NbPdGa in P63/mmc by r2SCAN => formation energy -0.45 eV per atom
Rb4CuCo2O7 in P-1 by r²SCAN+U => formation energy -1.27 eV per atom
S₂Se₂Te₂W₃ in P3m1, no. 156 by r²SCAN+rVV10 => formation energy -0.47 eV per atom
Ir₄Nb₃Zn in P4/mmm, no. 123 by r2SCAN => formation energy -0.52 eV per atom
FeHfIr₄Zn₂ in P4/mmm, no. 123 by r2SCAN => formation energy -0.53 eV per atom
CuMnBr5 in C2/c by r²SCAN+U+rVV10 => formation energy -0.64 eV per atom
BNa₂RbS₃ in Pmmn, no. 59 by r²SCAN+rVV10 => formation energy -1.15 eV per atom
Br₆Ga₂I₂Mn in C2/m, no. 12 by r²SCAN+U+rVV10 => formation energy -0.90 eV per atom
Cu₆MnPd₅ in Immm, no. 71 by r2SCAN => formation energy -0.16 eV per atom
CsTl2BiF6 in P21/c by r2SCAN => formation energy -2.37 eV per atom
CaNi₄Sc in F4̄3m, no. 216 by r2SCAN => formation energy -0.26 eV per atom
Co5Al2GeB2 in P4/mbm by r2SCAN => formation energy -0.32 eV per atom
Al₃FeGe₂Y₃ in P6̄2m, no. 189 by r2SCAN => formation energy -0.71 eV per atom
AsNiSn in P2₁/c, no. 14 by r2SCAN => formation energy -0.23 eV per atom
Pd₁₂Ti₃Zr in P4/mmm, no. 123 by r2SCAN => formation energy -0.69 eV per atom
Fr₃GeS₃ in C2/m, no. 12 by r²SCAN+rVV10 => formation energy -1.19 eV per atom